Calculated properties

When a surface Hf atom (bonded to 6 O, and to Se of the adsorbate; 1.7 Å below the adsorbate-free surface's top heavy atom) beside reacted H2Se (split into HSe (on Hf) and H (on O)) on OH-terminated m-HfO$_{2}$($\bar{1}$11) (terminal OH: 2.3 nm⁻², bridging OH: 2.3 nm⁻²) (surface coverage 0.76 nm⁻²) is calculated with r2SCAN on r2SCAN+rVV10 geometries (remark: other products may be lower), the Bader charge on Hf in the ground state is 2.61 e and the final-state partial charge on Hf from Bader analysis, including the charge of the core hole is 2.68 e.